Simulation summary

At the DD-r2SCAN + one-dimensional multiphonon theory with HSE06 coupling level, a Ru dopant on a Hf site in baddeleyite-type hafnium oxide (N↑ − N↓ equivalent to 1 μB at q = -1 and 0 μB at q = -2) (remark: depends on where the coupling is taken; such values missed their lab check badly, and real capture can be far faster) shows a direct multiphonon electron capture cross-section at 300 K, charge state -1 of 1.9e-24 cm².

According to HISS + one-dimensional multiphonon theory with HSE06 coupling, an Ir dopant on a Si site in beta-silicon nitride (M_tot = 1 μ_B at q = -2, M_tot = 0 μ_B at q = -3, metastable state at q = -2) (remark: the spin is unsure; one vibration describes it poorly; the repulsion is overstated; depends on where the coupling is taken; such values missed their lab check badly, and real capture can be far faster) has a direct multiphonon electron capture cross-section at 300 K, charge state -2 of 7.8e-21 cm².

According to HSE06 + one-dimensional multiphonon theory, a Be dopant on a C site in 4H-silicon carbide [P6_3mc] (quasi-cubic C site, spin moment 2 μB in charge state 0 and 1 μB in charge state -1) (remark: the same atoms are lower as another defect; the spin is unsure; the carrier changes its orbital on the way; from an extrapolated curve; other routes probably dominate; such values missed their lab check badly, and real capture can be far faster) has a direct multiphonon electron capture cross-section at 300 K, charge state 0 of 2.7e-20 cm², a direct multiphonon electron capture cross-section at 150 K, charge state 0 of 1.7e-20 cm², a direct multiphonon electron capture cross-section at 450 K, charge state 0 of 6.5e-20 cm², an electron trapping coefficient at 300 K via direct multiphonon emission, trap charge state 0 prior to capture of 5.3e-13 cm³/s, an E_a of the electron capture cross section around 300 K, defect initially in charge state 0 of 0.04 eV and a hole capture cross section by direct multiphonon emission at 300 K for the defect in charge state -1 of 2.2e-19 cm².

According to HISS + one-dimensional multiphonon theory with HSE06 coupling, a Hf interstitial in c-silicon (N↑ − N↓ equivalent to 3 μB at q = +1 and 2 μB at q = 0) (remark: the spin is unsure; from an extrapolated curve; other routes probably dominate; such values missed their lab check badly, and real capture can be far faster) has a direct multiphonon electron capture cross-section at 300 K, charge state +1 of 1e-14 cm².

At the HSE06 + one-dimensional multiphonon theory level, the Hf–vacancy complex (Hf_In–V_O) in IGZO [P2/m] (cation-ordered, In site with 6 O neighbours (mean 2.19 Å) and O site with 3 In + 1 Zn neighbours (mean 2.12 Å), moment 1 μB in charge state +2 and 0 μB in charge state +1, metastable configuration at charge +2) (remark: one charge is never the lowest (negative U); the pair isn't bound at some charges; one vibration describes it poorly; other routes probably dominate; such values missed their lab check badly, and real capture can be far faster) shows a hole capture cross section by direct multiphonon emission at 300 K for the defect in charge state +1 of 8.6e-23 cm², a hole capture cross section by direct multiphonon emission at 150 K for the defect in charge state +1 of 1.3e-24 cm², a hole capture cross section by direct multiphonon emission at 450 K for the defect in charge state +1 of 9.7e-22 cm², a hole capture coefficient C_p at 300 K by direct multiphonon capture, initial charge state +1 of 7e-16 cm³/s and a thermal activation energy of σ_p near 300 K, hole capture by the defect in charge state +1 of 0.16 eV.

At the r2SCAN + one-dimensional multiphonon theory with HSE06 coupling level, a Ru dopant on a Ga site in wurtzite gallium nitride [P6_3mc] (M_tot = 1 μ_B at q = 0, M_tot = 2 μ_B at q = -1, metastable state at q = -1) (remark: the carrier changes its orbital on the way; one charge would lose its carrier to a band; such values missed their lab check badly, and real capture can be far faster) shows a direct multiphonon electron capture cross-section at 300 K, charge state 0 of 4.9e-20 cm².

According to HISS + one-dimensional multiphonon theory with HSE06 coupling, the Hf–vacancy complex (Hf_Si–V_O) in quartz (silica) [P3_221] (M_tot = 0 μ_B at q = +2, M_tot = 1 μ_B at q = +1, metastable state at q = +2) (remark: one charge is never the lowest (negative U); one vibration describes it poorly; the repulsion is overstated; such values missed their lab check badly, and real capture can be far faster) has a hole capture cross section by direct multiphonon emission at 300 K for the defect in charge state +1 of 1.8e-24 cm².

At the HISS + one-dimensional multiphonon theory with HSE06 coupling level, the O vacancy in beta-gallium oxide (3-fold Ga-coordinated O site, mean distance 1.91 Å, total magnetic moment 1 μB for q = +1 and 0 μB for q = 0, metastable configuration for q = 0) (remark: one charge is never the lowest (negative U); near or past the s-wave limit, so it only shows fast capture; such values missed their lab check badly, and real capture can be far faster) shows a direct multiphonon electron capture cross-section at 300 K, charge state +1 of 6.9e-13 cm².